Computed values

Calculations on RbCrTe$_{2}$ in P-3m1 with r²SCAN+rVV10 shifted to the HSE06 gap yield a refractive index in the long-wavelength limit of 2.96, a high-frequency dielectric constant of 8.74, a n at 589 nm of 3.13, an optical birefringence (λ → ∞) of 0.391, a birefringence at 589 nm of 0.290 and a photon energy at which the direct absorption coefficient reaches 1 μm⁻¹ of 1.63 eV.
Calculations on WMoTeSe$_{3}$ in P3m1 with r²SCAN+rVV10 shifted to the HSE06 gap yield a refractive index in the long-wavelength limit of 3.68, a high-frequency dielectric constant of 13.6, a n at 589 nm of 4.30, an optical birefringence (λ → ∞) of 0.767, a birefringence at 589 nm of 1.049 and a photon energy at which the direct absorption coefficient reaches 1 μm⁻¹ of 1.42 eV.
Calculations on Bi(SeO3)Cl in Pnma with r²SCAN shifted to the HSE06 gap + SOC yield a refractive index in the long-wavelength limit of 2.09, a high-frequency dielectric constant of 4.38, a n at 589 nm of 2.17, an optical birefringence (λ → ∞) of 0.116, a birefringence at 589 nm of 0.138 and an Abbe number of 19.
With r²SCAN+U+rVV10 shifted to the HSE06 gap, we obtain for Cs3NiCl7 in P4/mbm a refractive index in the long-wavelength limit of 2.02, a high-frequency dielectric constant of 4.09, a n at 589 nm of 2.32, an optical birefringence (λ → ∞) of 0.070, a birefringence at 589 nm of 0.014 and a photon energy at which the direct absorption coefficient reaches 1 μm⁻¹ of 1.85 eV.